Computed values

Mn3B4 (Immm), +2% (010) biaxial strain; r²SCAN; net magnetic moment: 0.98 μB/atom
V2CrCu (P4/mmm); HISS; elastic Debye temperature: 459.1 K
Ti3Se2Te4 (P-3m1); rVV10; formation energy: -0.78 eV/atom
Cd4HgSTe4 (Cm); r²SCAN; hole mass (harmonic mean over directions): 0.169 m_e
dithallium selenide (P-3m1); MACE-MPA-0 (machine-learned potential); volume: 35.3 Å³/atom
Mg3Sc2O6 (R3m), in the Mg3Ga2O6 lattice; r²SCAN; mean electron effective mass: 0.70 m_e
Ni3CuIn2 (P3m1), in the Au3CuIn2 lattice; PBEsol (remark: doubtful: a control may not isolate what it is meant to, or may not be quite as described); density of states within about 0.2 eV of the Fermi level: 1.181 states/eV per atom; spin polarisation near the Fermi level: -19.72 %; largest spin moment on one atom: 0.156 μB
Ga5N2PAs2 (R3m); PET-MAD-S 1.6 (machine-learned potential); formation energy: -0.24 eV/atom
In4AlN4As (I-4m2); MACE-MPA-0 (machine-learned potential); shear modulus (Hill average): 13.56 GPa; Young's modulus (Hill average): 38.94 GPa; elastic constant C11: 145.6 GPa; elastic constant C12: 55.80 GPa; elastic constant C13: 95.99 GPa; elastic constant C33: 134.1 GPa
SbInF6 (R-3); PBEsol (remark: doubtful: it relaxed to a cell whose proportions differ from the given one's by over 8%); bulk modulus: 9 GPa
Cs4K2SbP (P-6m2), +2% uniaxial strain along [0001], other dimensions held; r²SCAN (remark: doubtful); hole mass (harmonic mean over directions): 1.624 m_e
PuAl3 (Pm-3m), +1.5% biaxial strain in the (001) plane; PBEsol (remark: doubtful: the result may have an error that comes from the set-up or the analysis); largest spin moment on one atom: 4.856 μB
AlGaS2Te (Pmm2); HSE06; lattice constant a: 7.123 Å; lattice constant b: 7.126 Å; lattice constant c: 10.22 Å; density: 3.693 g/cm³; mean distance to the nearest neighbour: 2.343 Å; shortest distance from Al to its first shell of neighbours: 2.269 Å
CaAg2Sn2 (I4/mmm); HSE06; density of states within about 0.2 eV of the Fermi level: 0.300 states/eV per atom
MnP-type palladium monogermanide (Pnma), 2.5 GPa; MS2; density of states within about 0.2 eV of the Fermi level: 0.237 states/eV per atom
RhCuZn4 (C2/m); BEEF-vdW; volume: 14.1 Å³/atom
Te2SeSO8 (Cm), +0.5% uniaxial strain along [010]; G0W0+BSE; binding energy of the lowest direct exciton: 0.482 eV; energy of the lowest bright exciton: 4.312 eV; refractive index at 589 nm with excitons: 2.225
ZnIn2GeO6 (R3); WC; computed band gap: 1.46 eV
C6H2I2N2O (P2_12_12_1); DD-r²SCANH; computed smallest direct gap: 3.612 eV
VCuAl (P4/nmm); PBEsol; formation energy: -0.20 eV/atom
K2MgGeS4 (I-42m); PBEsol; elastic constant C33: 93.62 GPa; elastic constant C44: 11.51 GPa; Poisson's ratio (Hill average): 0.264; longitudinal speed of sound in a polycrystal: 4.253 km/s; transverse speed of sound in a polycrystal: 2.408 km/s; elastic Debye temperature: 279.4 K
Co21Ga2B6 (Fm-3m), 8 GPa; BEEF-vdW; net magnetic moment: 0.72 μB/atom
ReZrSe4 (Cmmm); r²SCAN+SOC; net magnetic moment: 0.29 μB/atom
CrMnSe4 (C2/m); rVV10; lowest optical phonon at the zone centre (negative if imaginary): 86.14 cm⁻¹
WSn3S4Se4 (R3m); SCAN (remark: doubtful: it includes the strain energy of another functional's geometry); formation energy: -0.34 eV/atom
ordered Ga0.75Al0.25P0.625Sb0.375 (R3m), +1.6% biaxial strain parallel to (11-20), zero out-of-plane strain; PBEsol; computed band gap: 0.00 eV
Cd5ZnS4Te2 (P3m1); GAM; shear modulus (Hill average): 13.60 GPa; Young's modulus (Hill average): 36.63 GPa; elastic constant C11: 55.94 GPa; elastic constant C12: 33.44 GPa; elastic constant C13: 26.95 GPa; elastic constant C33: 74.07 GPa
ordered Sc0.25Ga0.25In0.25Al0.25N (Pm); AK13; computed band gap: 2.53 eV
lanthanum monobismuthide (P4/mmm), 3 GPa; SCAN (remark: doubtful); mean Fermi velocity: 3.902 10⁵ m/s
Zr3Fe2Au (P4/mmm); MS-PBEl; density of states within about 0.2 eV of the Fermi level: 0.650 states/eV per atom
monoclinic benzene (C6H6) (P2_1/c), +3% (001) biaxial strain; HSE06+D3; lattice constant a: 5.805 Å; lattice constant b: 5.729 Å; lattice constant c: 7.652 Å; density: 1.102 g/cm³; mean distance to the nearest neighbour: 1.083 Å; shortest distance from C to its first shell of neighbours: 1.083 Å
molybdenum(VI) sulfide (Pnma), +1.2% (001) biaxial strain; non-SCC DFTB+LJ (tight binding) (remark: doubtful); hole mass (harmonic mean over directions): 2.635 m_e